First-principles data

| Compound | Symmetry | System | Theory | Bulk modulus [GPa] |
|---|---|---|---|---|
| SnAlLi | F4̄3m, no. 216 | on the lattice of LiAlGe | DFT-PBEsol | 107 |